Calculated properties

HSE06 predicts that substitutional K on the Mg site (K_Mg) in MgO (remark: a further charge may be stable; not checked against measurements) has a highest stable charge of 0.00 e and a lowest stable charge of -1 e.
binary-encounter-Bethe (BEB) theory on Hartree-Fock orbitals with an ωB97M-V threshold predicts that gaseous SiCl3Br (name: bromotrichlorosilane) (remark: not checked against measurements) has an electron-impact ionization rate coefficient (Maxwellian electrons, kT = 2 eV) of 2.2e-16 m³/s, an electron-impact ionization rate coefficient (Maxwellian electrons, kT = 3 eV) of 2.3e-15 m³/s, an electron-impact ionization rate coefficient (Maxwellian electrons, kT = 5 eV) of 1.8e-14 m³/s and an electron-impact ionization rate coefficient (Maxwellian electrons, kT = 10 eV) of 1e-13 m³/s.
r2SCAN+rVV10 predicts that Mg/Ta co-substituted anatase TiO2 with 2 Mg and 4 Ta on the Ti sublattice per 12 f.u. (stress-free P-1 cell, most stable atomic arrangement found, axes from the ideal anatase unit cell (a ≤ b)) (remark: this method missed its lab check) has a soft-mode frequency along a of 122 cm-1, a soft-mode frequency along b of 104 cm-1, a soft-mode frequency along c of 339 cm-1, a soft-mode share of the ionic permittivity along a of 0.12, a soft-mode share of the ionic permittivity along b of 0.11 and a soft-mode share of the ionic permittivity along c of 0.22.
HSE06 gives a Ni interstitial defect (Ni_i) in ferroelectric LiTaO3 in R3c a distance from the Ni atom to its nearest neighbour, O (charge +4) of 1.83 Å, a distance from the Ni atom to its nearest neighbour, O (charge +3) of 1.85 Å, a distance from the Ni atom to its nearest neighbour, O (charge +2) of 2.04 Å, a distance from the Ni atom to its nearest neighbour, O (charge +1) of 2.06 Å and a distance from the Ni atom to its nearest neighbour, O (charge 0) of 1.80 Å.
DD-PBE0 on HSE06 geometries gives an Au–N defect pair (Au_Si–N_Si) in Si (charge +1, spin 1/2, about C1 symmetry, nucleus: Si with 3 Si at 2.33 to 2.36 Å and 1 Au at 2.42 Å, with the most spin) a net spin on the atom (in its Voronoi cell) of 0.181 electrons.
ωB97X-D3(BJ) gives gaseous Mo(cod)(CO)2 (name: dicarbonyl(1,5-cyclooctadiene)molybdenum) a zero-point energy of 5.470 eV.
B2GP-PLYP-D3(BJ)//ωB97X-D3(BJ) predicts that the gas-phase dissociative ionization e⁻ + ZnMe(NSi2H6) → ZnMe⁺ + NSi2H6 + 2 e⁻ (remark: not checked against measurements) has a thermochemical threshold energy at 0 K of 11.40 eV.
RPBE ΔSCF on r2SCAN+rVV10 geometries predicts that an O atom (bonded to C, and to Ti of the surface) of intact adsorbed benzaldehyde on TiN(111) with a complete O monolayer at the would-be N positions and 1/3 ML of H bound to O (coverage 1.08 × 10¹⁴ cm⁻²) (remark: its lab check passed, but had no case like this; an idealized termination; a bond of the surface opens) has a core-level O 1s binding energy (from the Fermi level, calibrated to one measured line) of 531.07 eV.
r2SCAN gives a Zn atom (bonded to 3 O and 1 H; to 4 O without the defect; 1.77 Å from the defect) at an O vacancy holding one H (charge +1; as H on metal; the missing O was bonded to 1 In, 1 Ga and 2 Zn; nearest metals Zn at 2.0 Å, Zn at 2.0 Å, In at 2.2 Å, Ga at 2.5 Å and Zn at 3.4 Å) in amorphous phase of In-Ga-Zn-O with 1:1:2 cation stoichiometry (remark: such values missed their lab check; a learned potential made the glass) a quadrupole coupling C_Q of ⁶⁷Zn of -23.4 MHz and a field-gradient asymmetry η of 0.29.
LDA predicts that Zn-doped wurtzite Al0.75Sc0.25N with 18.8% cation substitution and compensating N vacancies on 6.25% of N sites (fully relaxed, single Al27Sc12Zn9N45 SQS) (remark: the same calculation in r2SCAN+rVV10 missed its lab check) has an electromechanical coupling kt² of 21.6 %.
r2SCAN ΔSCF on r2SCAN+rVV10 geometries gives a surface Al atom (bonded to 3 O, and to Cl of the adsorbate; 0.3 Å above the adsorbate-free surface's top heavy atom; one of 3 alike) beside intact adsorbed TaCl5 on clean (0001)-oriented α-Al2O3 surface (coverage 0.73 × 10¹⁴ cm⁻²) (remark: its lab check passed, but had no case like this; its calibration, in a metal, may not carry over) a core-level Al 2p3/2 binding energy (from the vacuum level of the adsorbate-free surface, calibrated to one measured line) of 78.92 eV.
r2SCAN predicts that hcp Ru (10-12)[1-210] symmetric tilt grain boundary containing S (replacing ruthenium 1.9 Å from the grain-boundary plane, one solute atom for every 0.69 nm²) (remark: this method missed its lab check) has a segregation energy from a substitutional site in bulk Ru (negative if bound) of -0.88 eV.
transition-state theory on rev-vdW-DF2//r2SCAN+rVV10 gives the etch step (*O)SiF3 + MeOH(g) → *OH + SiF3(OCH3)(g) (MeOH breaking the last Si-O back bond; once the site has reacted with 2 HF) on a-SiO2 (4.1 OH/nm²) (initial d(Si-F) = 1.56, 1.57, 1.57 Å and d(Si-O) = 1.60 Å at the reacting Si, 1.60 Å bond broken, cell area 1.45 nm²) (remark: r2SCAN+rVV10 missed its lab check on barriers; one patch of a glass that a learned potential made; one site of one small amorphous model; the surface is metastable, as it has a lower form) a log10 of the rate of crossing the barrier in s⁻¹ (from the gas at 1 Torr, per free site, 25 °C) of -5.8, a log10 of the rate of crossing the barrier in s⁻¹ (from the gas at 1 Torr, per free site, 250 °C) of -2.9, a log10 of the rate of crossing the barrier in s⁻¹ (from the gas at 1 Torr, per free site, 600 °C) of -1.1, a log10 of the rate constant of crossing the barrier in s⁻¹ (from the adsorbed state, 25 °C) of -3.6, a log10 of the rate constant of crossing the barrier in s⁻¹ (from the adsorbed state, 250 °C) of 3.8 and a log10 of the rate constant of crossing the barrier in s⁻¹ (from the adsorbed state, 600 °C) of 7.8.
HSEsol gives Al on Ge's site in rutile GeO2 in P42/mnm (in its lowest form at each charge) (remark: not checked against measurements) a transition level above valence band (0/-1) of 0.16 eV, a pressure coefficient of the transition level's height above the valence band (0/-1) of -3 meV/GPa and a pressure coefficient of the transition level's depth below the conduction band (0/-1) of 55 meV/GPa.
r2SCAN gives an O atom (bonded to 3 In and 1 Zn; 2.87 Å from the defect) at an O vacancy holding two H (charge +2; as one H on metal and a hydroxyl; the missing O was bonded to 1 In and 2 Zn; nearest metals Zn at 1.9 Å, In at 2.2 Å, Zn at 2.4 Å, In at 3.1 Å and Zn at 3.6 Å) in amorphous phase of In-Ga-Zn-O with 2:1:3 cation stoichiometry (remark: not checked against measurements; a learned potential made the glass; without the cell's charged background, about 0.2 eV higher per unit of positive charge; with the core hole its sign may differ) an initial-state O 1s binding-energy shift (relative to its element's mean in the defect-free film) of 0.24 eV and an initial-state O 1s binding-energy shift (relative to the same atom without the defect) of 0.30 eV.
DD-r2SCAN predicts that a vacancy–H defect pair (Vac_O–H_i) in monoclinic ZrO2 (ground-state configuration in each charge state) (remark: not checked against measurements) has a lowest principal value of the elastic dipole (positive if it expands the crystal) (charge -1, Fermi level at the valence band top) of -4.1 eV, a middle principal value of the elastic dipole (positive if it expands the crystal) (charge -1, Fermi level at the valence band top) of -0.4 eV and a highest principal value of the elastic dipole (positive if it expands the crystal) (charge -1, Fermi level at the valence band top) of 8.2 eV.